Calculated properties

Within r²SCAN+rVV10, perovskite SrZrO3 with 1 Al for Zr and 1 F for O in 8 formula units (lowest arrangement found, stress-free, space group P1) (remark: not checked against measurements) is found to have an ECN of Zr of 5.9, a maximum displacement of zirconium atoms from their ideal sites of 0.16 Å, a mean bond distance around Al of 1.948 Å, a minimum first-shell bond length R_min of Al of 1.874 Å, an ECN of Al of 5.8 and a maximum displacement of aluminum atoms from their ideal sites of 0.10 Å.
Within r²SCAN+rVV10, Pca2₁ ZrO2 (0% biaxial strain relative to the polar phase's (011) plane, lowest-energy orientation for this phase) is found to have an effective coordination number (ECN) of Zr of 6.8, a mean bond length around Zr of 2.147 Å, an effective coordination number (ECN) of O of 3.4 and a mean bond length around O of 2.145 Å.